DFT results

Formula  Space group  experiment  Method  net spin moment [μB/atom]
SrCu₂O₂  I4₁/amd  -  r2SCAN  0.00
NaSbSeS  Cc  -  r2SCAN  0.00
LiFePdF₆  P312  -  r2SCAN+U  0.00
hexagonal Cs₂AgCrCl₆  -  -  r2SCAN+U  0.00
Hf₂Pt₂In  P4/mbm  -  PBE  0.00
Th₃Pd₅  P6̄2m  -  r2SCAN  0.00
Ba(PF6)2  P-1  -  rev-vdW-DF2  0.00
NaVAs  P4/nmm  -  r2SCAN+rVV10  0.00
PSF₃  P3̄m1  -  r2SCAN+D4  0.00
MgFe₂O₄  R3m  MgFe2O4 (spinel, Fd-3m): saturation moment per atom = 0.157 μB  PBE  0.00
HgMn3Te4  I-42m  -  r2SCAN+rVV10  0.00
CdSnAs₂  P4̄m2  -  r2SCAN  0.00